How well do first-principles methods describe TeBr4 (C2/c)?

### Density
| source | value | notes |
|---|---|---|
| r²SCAN+rVV10 | 4.45 g/cm³ | calculated |
| experiment | 4.3 g/cm³ | - |

### Formation energy
| source | value | notes |
|---|---|---|
| r²SCAN+rVV10 | -0.398 eV/atom | calculated |
| experiment | -195.1 kJ/mol, or -0.4044 eV/atom | formation enthalpy, 298 K |

### Cohesive energy
| source | value | notes |
|---|---|---|
| r²SCAN+rVV10 | 2.08 eV/atom | calculated |
| experiment | 1.76 eV per atom | heats of formation |